First-principles data

crystal & symmetry & system & theory & remark & on-site force constant of Ti along the softest direction [eV/Å²] & on-site force constant of Ti along the intermediate principal axis [eV/Å²] & Ti self-force constant along the stiffest principal axis [eV/Å²] \\
\hline
ZnInGaO$_4$ (indium gallium zinc oxide) & R3m, no. 160 & titanium atom occupying a zinc lattice site (Ti$_{Zn}$), ordered approximant, net defect charge +2 e & r²SCAN & - & 26.5 & 32.0 & 32.0 \\
wurtzite AlN & P63mc & Ti on Al's site, neutral, 1 unpaired electron & PBEsol & the force constants are rough; sensitive to a small gap between the defect's levels & 10.8 & 14.4 & 26.1 \\